First-principles data

Compound  Symmetry  System  Functional  Remark  Result  measured
Cd5OS4  I-4m2  -  HSE06 hybrid DFT  -  calculated band gap 1.8 eV  -
RbCu3S2  P-3m1  -  HSE06 hybrid DFT  -  calculated band gap 2.5 eV  -
dicobalt nitride  Pnnm  -  r2SCAN meta-GGA  -  density ρ 7.97 g/cc; energy above the convex hull of competing phases 197 meV atom⁻¹; E_coh 4.56 eV atom⁻¹; DOS at the Fermi level 0.30 per eV per atom  density = 7.66 g/cm³ (X-ray density)
YCoGa5 (0 0 1) surface  P4/mmm  -  r2SCAN meta-GGA  on the YGa side of (001), with the saddle 0.13 eV below the gas  kinetic barrier to dissociative adsorption of H2O gas with the r2SCAN meta-GGA 0.00 eV  -
Mg8Pd40Sb7P (1 0 1) surface  I4/mmm  -  r2SCAN meta-GGA  -  specific surface energy 1.2 J/m2  -
La8Ag7CuO16  P-1  -  r2SCANh  -  calculated band gap 3.7 eV  -
ZnSb2O4  P42/mbc  (100) surface  r2SCAN+rVV10  -  specific surface energy 0.6 J/m2  -
Pd13Al2  C2/m  (13-2) surface  r2SCAN meta-GGA  -  specific surface energy 1.5 J/m2  -
NaAcS2  R-3m  -  r2SCAN meta-GGA  -  cell volume per atom 27 Å³ per atom  -
Ru5Rh7  Cmmm  -  RPBE  on (201)  double-layer capacitance (RPBE) 17.0 μF/cm²; E_pzc from RPBE 0.15 V  -
TaGe  Pnma  -  r2SCAN meta-GGA  -  ΔEf -0.1 eV atom⁻¹  -
Ba3Y2WO9  Immm  -  r2SCAN meta-GGA  -  density ρ 6.54 g/cc; energy above the convex hull of competing phases 13 meV atom⁻¹; E_coh 6.45 eV atom⁻¹  -
Cs2PbTe3 (0 1 3) surface  Pnma  -  r2SCAN+rVV10  -  specific surface energy 0.2 J/m2  -
LiAg5Cd4 (0 0 1) surface  P-1  -  RPA, on RPBE's structures  relaxed again to a volume 9% larger than its try's  ΔE_ads of CO at the RPA level 0.07 eV  -
Bi4SnTe7  P-3m1  -  HSE06+D3  -  calculated direct gap Eg^dir 0.59 eV; bandgap calculated with spin–orbit coupling (SOC) 0.10 eV; density ρ 7.98 g/cc; energy above the convex hull of competing phases 0 meV atom⁻¹  -
Cs3Pb2Br7  I4/mmm  -  r2SCAN+rVV10  -  equilibrium crystal shape (ECS) elongation 1; flatness of the Wulff polyhedron 1.11; percentage area of the main crystallographic form in the equilibrium habit 38 %; Wulff-averaged surface energy 0.16 J/m2; formation energy of a 5 nm nanoparticle -1.499 eV atom⁻¹; sphericity of the Wulff shape 0.88  -